Calculated properties

[r²SCAN+U shifted to the HSE06 gap] BiMn2O2(PO4) [Pnma, no. 62]: na(589 nm) = 1.91, n (E ∥ b, λ = 589 nm) = 1.98, refractive index nc at 589 nm = 1.97
[r²SCAN+rVV10 shifted to the HSE06 gap] ZnIn2Po4 [I-4, no. 82]: n⊥c (λ = 589 nm) = 4.80, refractive index nc at 589 nm = 4.61
[r²SCAN+rVV10 shifted to the HSE06 gap] BaYAgS3 [P21/m, no. 11]: index of refraction at 589 nm along a principal axis tilted 26° from a = 2.50, n (E ∥ b, λ = 589 nm) = 2.53, n(589 nm) at 42° from c = 2.54
[r²SCAN+rVV10 shifted to the HSE06 gap] C9H9NO4 [P-1, no. 2]: index of refraction at 589 nm along a principal axis tilted 5° from a = 1.62, refractive index (589 nm, nearly ⊥ ab plane) = 1.84, n (λ = 589 nm, E at 18° to b) = 1.90
[r²SCAN+rVV10 shifted to the HSE06 gap] Te6O11Br2 [Cmcm]: na(589 nm) = 2.35, n (E ∥ b, λ = 589 nm) = 2.45, refractive index nc at 589 nm = 2.37
[r²SCAN+rVV10 shifted to the HSE06 gap] AgHgTeI [R3m, no. 160]: n⊥c (λ = 589 nm) = 2.73, refractive index nc at 589 nm = 2.74
[r²SCAN+U shifted to the HSE06 gap] SrFeF6 [P-1, no. 2]: index of refraction at 589 nm along a principal axis tilted 42° from a = 1.74, n (λ = 589 nm, E at 28° to b) = 1.93, index of refraction at 589 nm along a principal axis tilted 52° from a = 2.06
[r²SCAN+rVV10 shifted to the HSE06 gap] RbC4O3SF9 [P21/c]: refractive index n for 589 nm light polarised normal to (001) = 1.47, n (E ∥ b, λ = 589 nm) = 1.48, na(589 nm) = 1.50